Simulation summary

## tetragonal CrGaAl$_{2}$ in I4/mmm, #139
vdW-DF-cx results
remark: doubtful: it includes the strain energy of another functional's geometry
formation energy: -0.12 eV/atom

## triclinic MgAg$_{2}$GeSe$_{4}$ in P1, #1
MS1 results
remark: doubtful: it includes the strain energy of another functional's geometry
formation energy: -0.46 eV/atom